Computed values

Q: What does transition-state theory on rev-vdW-DF2 with r2SCAN+rVV10's prefactor give for a single Os atom adsorbed on clean TaC(100) (remark: the same calculation in r2SCAN+rVV10 missed its lab check on barriers)?
A: The hop frequency per pathway in the easiest direction at 25 °C is 310000 s⁻¹, the hop frequency per pathway in the easiest direction at 100 °C is 5.6e+06 s⁻¹, the hop frequency per pathway in the easiest direction at 250 °C is 1.5e+08 s⁻¹ and the hop frequency per pathway in the easiest direction at 400 °C is 9.6e+08 s⁻¹.

Task: estimate the transition-state theory on RPBE with PBEsol's prefactor result for a single Ag adatom on Rh(111) under 3% of biaxial tension (remark: not checked against measurements; the program warned about an electronic state; only a scale, as the barrier is under 3 kT).
Answer: hop frequency per pathway in the easiest direction at 25 °C 7.2e+10 s⁻¹, hop frequency per pathway in the easiest direction at 100 °C 1.3e+11 s⁻¹, hop frequency per pathway in the easiest direction at 250 °C 2.5e+11 s⁻¹ and hop frequency per pathway in the easiest direction at 400 °C 3.7e+11 s⁻¹

Task: estimate the transition-state theory on r2SCAN+rVV10 result for a single Ag adatom on monolayer h-BN under 1.5% of biaxial tension (remark: this method missed its lab check on barriers; the prefactor is assumed, and may be tenfold off; only a scale, as the barrier is under 3 kT).
Answer: hop frequency per pathway in the easiest direction at 25 °C 5.3e+12 s⁻¹, hop frequency per pathway in the easiest direction at 100 °C 6.9e+12 s⁻¹, hop frequency per pathway in the easiest direction at 250 °C 1e+13 s⁻¹ and hop frequency per pathway in the easiest direction at 400 °C 1.3e+13 s⁻¹

Task: estimate the transition-state theory on PBEsol with r2SCAN+rVV10's prefactor result for one Ta adatom on the Cu(100) surface biaxially compressed by 3% (remark: not checked against measurements; functionals disagree on its spin).
Answer: hop frequency per pathway in the easiest direction at 25 °C 0.21 s⁻¹, hop frequency per pathway in the easiest direction at 100 °C 91 s⁻¹, hop frequency per pathway in the easiest direction at 250 °C 91000 s⁻¹ and hop frequency per pathway in the easiest direction at 400 °C 4.2e+06 s⁻¹

Q: What does transition-state theory on RPBE give for one Ir adatom on the Al(111) surface biaxially compressed by 3% (remark: not checked against measurements; the prefactor is assumed, and may be tenfold off)?
A: The hop frequency per pathway in the easiest direction at 25 °C is 7.2e+08 s⁻¹, the hop frequency per pathway in the easiest direction at 100 °C is 5.5e+09 s⁻¹, the hop frequency per pathway in the easiest direction at 250 °C is 6.2e+10 s⁻¹ and the hop frequency per pathway in the easiest direction at 400 °C is 2.5e+11 s⁻¹.

Q: What does transition-state theory on RPBE with r2SCAN+rVV10's prefactor give for a Bi monomer on Mg(0001) (remark: the same calculation in r2SCAN+rVV10 missed its lab check on barriers)?
A: The hop frequency per pathway in the easiest direction at 25 °C is 5.4e+10 s⁻¹.

Task: estimate the transition-state theory on r2SCAN+rVV10 result for a single Co adatom on Au(111) under 1.5% of biaxial tension (remark: not checked against measurements).
Answer: hop frequency per pathway in the easiest direction at 25 °C 5.7e+10 s⁻¹ and hop frequency per pathway in the easiest direction at 100 °C 1.3e+11 s⁻¹

Q: What does transition-state theory on PBEsol give for a single Co adatom on Ru(0001) with a quarter monolayer of N (remark: not checked against measurements; a lower route may have been missed; the added element's arrangement is assumed)?
A: The hop frequency per pathway in the easiest direction at 25 °C is 11000 s⁻¹, the hop frequency per pathway in the easiest direction at 100 °C is 610000 s⁻¹, the hop frequency per pathway in the easiest direction at 250 °C is 5.9e+07 s⁻¹ and the hop frequency per pathway in the easiest direction at 400 °C is 7.5e+08 s⁻¹.

Task: estimate the transition-state theory on rev-vdW-DF2 with r2SCAN+rVV10's prefactor result for a single Pd adatom on H-terminated Si(111) (one H per surface Si atom) (remark: the same calculation in r2SCAN+rVV10 missed its lab check on barriers; the adatom is metastable, as it's lower once it enters or rearranges the surface; it lies within the top layers, so is no ordinary adatom; the saddle lies beneath the surface).
Answer: hop frequency per pathway in the easiest direction at 25 °C 9.6e+09 s⁻¹, hop frequency per pathway in the easiest direction at 100 °C 2.9e+10 s⁻¹ and hop frequency per pathway in the easiest direction at 250 °C 1e+11 s⁻¹

Task: estimate the transition-state theory on RPBE with r2SCAN+rVV10's prefactor result for a single Sn atom adsorbed on clean TiC(100) (remark: the same calculation in r2SCAN+rVV10 missed its lab check on barriers; only a scale, as the barrier is under 3 kT).
Answer: hop frequency per pathway in the easiest direction at 100 °C 1.4e+11 s⁻¹, hop frequency per pathway in the easiest direction at 250 °C 2.9e+11 s⁻¹ and hop frequency per pathway in the easiest direction at 400 °C 4.4e+11 s⁻¹

Q: What does transition-state theory on r2SCAN+rVV10 give for a Re monomer on Ta(110) (remark: this method missed its lab check on barriers)?
A: The hop frequency per pathway in the easiest direction at 25 °C is 0.0019 s⁻¹, the hop frequency per pathway in the easiest direction at 100 °C is 2.0 s⁻¹, the hop frequency per pathway in the easiest direction at 250 °C is 5400 s⁻¹ and the hop frequency per pathway in the easiest direction at 400 °C is 440000 s⁻¹.

Q: What does transition-state theory on r2SCAN+rVV10 with PBEsol's prefactor give for a Ti monomer on Pd(111) (remark: this method missed its lab check on barriers; the slab's magnetism may be an artefact)?
A: The hop frequency per pathway in the easiest direction at 25 °C is 7.9e+09 s⁻¹, the hop frequency per pathway in the easiest direction at 100 °C is 2.7e+10 s⁻¹ and the hop frequency per pathway in the easiest direction at 250 °C is 1.1e+11 s⁻¹.

Task: estimate the transition-state theory on PBEsol result for one Mn atom adsorbed on the Pt(111) slab with an applied equibiaxial tensile strain of 3% (remark: not checked against measurements; only a scale, as the barrier is under 3 kT).
Answer: hop frequency per pathway in the easiest direction at 400 °C 1.7e+11 s⁻¹

Task: estimate the transition-state theory on rev-vdW-DF2 with r2SCAN+rVV10's prefactor result for a single Pt adatom on 1L-WS2 (remark: the same calculation in r2SCAN+rVV10 missed its lab check on barriers).
Answer: hop frequency per pathway in the easiest direction at 25 °C 23000 s⁻¹, hop frequency per pathway in the easiest direction at 100 °C 1.1e+06 s⁻¹, hop frequency per pathway in the easiest direction at 250 °C 9.6e+07 s⁻¹ and hop frequency per pathway in the easiest direction at 400 °C 1.1e+09 s⁻¹

Task: estimate the transition-state theory on RPBE with r2SCAN+rVV10's prefactor result for a single Co adatom on Mo(110) with 0.25 ML Ga substituted into the top layer (remark: not checked against measurements; the added element's arrangement is assumed).
Answer: hop frequency per pathway in the easiest direction at 25 °C 1.5 s⁻¹, hop frequency per pathway in the easiest direction at 100 °C 410 s⁻¹, hop frequency per pathway in the easiest direction at 250 °C 240000 s⁻¹ and hop frequency per pathway in the easiest direction at 400 °C 8e+06 s⁻¹

Task: estimate the transition-state theory on r2SCAN+rVV10 result for a single S atom adsorbed on clean NiAl(110) (remark: this method missed its lab check on barriers).
Answer: hop frequency per pathway in the easiest direction at 25 °C 230 s⁻¹, hop frequency per pathway in the easiest direction at 100 °C 26000 s⁻¹, hop frequency per pathway in the easiest direction at 250 °C 5.7e+06 s⁻¹ and hop frequency per pathway in the easiest direction at 400 °C 1.1e+08 s⁻¹